Crystal; Space group; Case; Functional; Result
In3 Ni2; P-3m1; -; LAK; density of electronic states g(E) within roughly 0.4 eV on either side of the Fermi level 0.336 states/eV per atom
Bi1 Ca1; P4/mmm; neutral C_i, 32-site supercell; r²SCAN; largest host-atom relaxation distance 0.149 Å
Ge1 La2 Rh3; R-3m; neutral B_i, relative to the pure elements, supercell of 24 atoms; PET-OMat-S (machine-learned potential); defect formation energy 1.67 eV
(10-10) Au4 Y1 Zn3 surface; R-3m; 6.4 Å thick; HSE; calculated energy band gap 0.00 eV
LaCuIn3; I4mm; (100) surface, 4.5 Å film; WC; calculated energy band gap 0.00 eV
ordered CdS0.8Se0.2; Cm; neutral V_Cd (site 5 of 5), relative to the pure elements, supercell of 30 atoms; MACE-MPA-0 (machine-learned potential); defect formation energy 2.64 eV
Mo3Cr4; I4/mmm; -; PET-OMat-S (machine-learned potential); B0 230 GPa
Ir3 Ti4 V1; I4/mmm; -; GGA-PBEsol; B0 228 GPa